Simulation summary

[PET-OMat-S (machine-learned potential)] Fe5Ni3 in C2, no. 5: G_VRH = 53.50 GPa, isotropic Young's modulus in the Voigt–Reuss–Hill (VRH) scheme = 144.2 GPa, Poisson's ratio νH in the Hill approximation = 0.348, polycrystalline longitudinal elastic wave velocity vl = 5.252 km/s, S-wave velocity of the polycrystalline material = 2.536 km/s, Debye temperature from elastic constants = 377.5 K
[MACE-MPA-0 (machine-learned potential)] Zr2SnTiO8 in I-42m: enthalpy of formation = -2.92 eV/atom
[SevenNet-0 (machine-learned potential)] AlNbO4 (aluminum niobate) in Pbcn, no. 60, +2.4% (001) biaxial strain: energy difference ΔE with respect to the unstrained lattice = 12.59 meV atom⁻¹, avg. in-plane stress (+ = tension) = 7.865 GPa
[revTPSS] RhCu2Al in P4/mmm, no. 123: enthalpy of formation = -0.43 eV/atom
[DFT-PBE] Ta5NbN3 in Cm, -2% biaxial strain in the (001) plane: average volume per atom = 13.2 A^3/atom
[DFT-PBE] cubic potassium manganese fluoride, (111)-layered antiferromagnetic order: magnetization M = 0.00 μ_B/atom
[DFT-PBE] FePdAgIn in F-43m, at 2 GPa: magnetization M = 0.77 μ_B/atom
[DFT (r2SCAN)] TiAu2 in I4/mmm, +0.8% biaxial strain in the (001) plane: magnetization M = 0.17 μ_B/atom
[PET-OMAD-S+D3(BJ) (machine-learned potential)] CaMgCl4 in C2/m, no. 12, uniaxially strained by +2% along [010]: energy difference ΔE with respect to the unstrained lattice = 1.413 meV atom⁻¹, uniaxial stress σ (positive in tension) = 0.962 GPa
[DFT (r2SCAN)] Ag2PtF6 in P-3m1, no. 164: enthalpy of formation = -1.43 eV/atom
[DFT-PBE] Ti4B3C in Pm, no. 6, +2.4% (001) biaxial strain: average DOS within approximately ±0.2 eV of the Fermi level = 0.501 states/eV per atom, energy difference ΔE with respect to the unstrained lattice = 17.21 meV atom⁻¹, avg. in-plane stress (+ = tension) = 10.80 GPa
[DFT-PBE] Cs2InYBr6 in Fm-3m, no. 225 (remark: without LO-TO splitting): highest optical phonon frequency at Γ = 184 1/cm